DFT results

BEEF-vdW predicts that Ba2Au6ZnGa [R-3m] has a density of states within about 0.4 eV of the Fermi energy of 0.403 states/eV per atom.